Simulation summary

We ran DFT (PBE) on TaBe3 (R-3m) and found that its bulk modulus is 165 GPa.
When RbNaSe3 (Cmc21) (no spin) is calculated with r2SCAN+rVV10, the bulk modulus is 21 GPa.
When Na2MnTe2 (#72) is calculated with r2SCAN+rVV10, the bulk modulus is 24 GPa.
We ran r2SCAN+rVV10 on Sr2Zn2SnN4 (#166) and found that its bulk modulus is 136 GPa.
We ran DFT (PBE) on reidite (ZrSiO4) (I41/a) and found that its bulk modulus is 221 GPa. Experiment gives ZrSiO4 (zircon, I41/amd) a bulk modulus of 234 GPa (single crystal, 298 K, assumed K' of 4; data considered anomalous, high-pressure X-ray diffraction).
We ran DFT (r2SCAN) on NaNdS2 (#166) and found that its bulk modulus is 45 GPa.
We ran DFT (r2SCAN) on GdV2B6 (P6/mmm) and found that its bulk modulus is 237 GPa.
We ran DFT (r2SCAN) on LiNi2Si (#225) and found that its bulk modulus is 166 GPa.
We ran r2SCAN+rVV10 on ZrGeTe4 (#36) and found that its bulk modulus is 28 GPa.
When YAgZnAs2 (#156) is calculated with r2SCAN+rVV10, the bulk modulus is 83 GPa.
We ran r2SCAN+rVV10 on sodium hydroxide (#109) and found that its bulk modulus is 47 GPa.
When ScCu4Be (#186) is calculated with DFT (r2SCAN), the bulk modulus is 134 GPa.
When LaGdAu2Ge2 (#156) is calculated with DFT (r2SCAN), the bulk modulus is 91 GPa.
When TaReB (#51) is calculated with DFT (PBE), the bulk modulus is 313 GPa.
We ran DFT (PBE) on V2CP MAX phase (#194) and found that its bulk modulus is 227 GPa.
When ThRhIn (Pnma) is calculated with DFT (r2SCAN), the bulk modulus is 108 GPa.
When NbVO2 (#166) is calculated with DFT (r2SCAN), the bulk modulus is 224 GPa.
We ran DFT (r2SCAN) on MgS2 (#58) and found that its bulk modulus is 65 GPa.
We ran r2SCAN+rVV10 on cubic perovskite thallium cadmium chloride and found that its bulk modulus is 41 GPa.
When Pt4B3 (C2/m) is calculated with DFT (r2SCAN), the bulk modulus is 260 GPa.
When K2PdBi2 (Cmcm) is calculated with r2SCAN+rVV10, the bulk modulus is 20 GPa.
We ran DFT (r2SCAN) on ZrVGe (I4/mmm) and found that its bulk modulus is 156 GPa.
When LiVB4 (P6/mmm) is calculated with DFT (r2SCAN), the bulk modulus is 146 GPa.
We ran DFT (r2SCAN) on Hf2GeSiSe2 (#129) and found that its bulk modulus is 114 GPa.